bare Mo(110), surface Mo atom (bonded to H and 10 Mo; level with the adsorbate-free surface's top heavy atom) beside intact adsorbed Ta(NtBu)(NEt2)3, coverage 0.65 per nm² by PBEsol ΔSCF on r2SCAN+rVV10 geometries (remark: its lab check passed, but had no case like this) → Mo 3d5/2 core-level binding energy (CLBE, Fermi-level reference, aligned to one measured peak) 227.63 eV, Mo 3d5/2 chemical shift referenced to the substrate's own Mo 3d5/2 line -0.26 eV